Calculated properties

Crystal; Symmetry; Case; Functional; Ionization potential [eV]; experimental value
Ba2TeI2; R-3m; (0001) surface; r2SCAN+rVV10; 6.56; -
HfTe4Cl6; P-1; (110) surface; r2SCAN+rVV10; 7.06; -
Sr2Ta2O7; Cmcm; (010) surface; r2SCAN meta-GGA; 6.73; -
BeCdSi2Sb4(100) surface; I-4, no. 82; -; r2SCAN meta-GGA; 4.79; -
pentavanadium octasulfide (V5S8); C2/m, no. 12; (11-1) slab; r2SCAN+rVV10; 5.44; -
minrecordite CaZn(CO3)2(10-14) surface; -; -; r2SCAN meta-GGA; 6.50; -
Ba2ZnO3(010) surface; C2/c, no. 15; -; r2SCAN+rVV10; 2.43; -
Zn2HfO4(100) surface; C2/m, no. 12; -; r2SCAN meta-GGA; 6.29; -
Lu2Si2O7; C2/m; (110) surface; r2SCAN meta-GGA; 6.85; -
wurtzite GaAs; P63mc; (10-10) surface; r2SCAN meta-GGA; 5.09; GaAs (phase not stated): ionisation energy = 5.47 eV (photothreshold)
SrAl(BO3)F2(10-12) surface; P-62c, no. 190; -; r2SCAN meta-GGA; 6.49; -
PbLu2Se4(100) surface; Pnma, no. 62; -; r2SCAN meta-GGA; 4.89; -